Simulation summary

LiNCO in R-3 was studied in PET-MAD-S 1.6 (machine-learned potential), where its V/N equals 13.3 Å3/atom.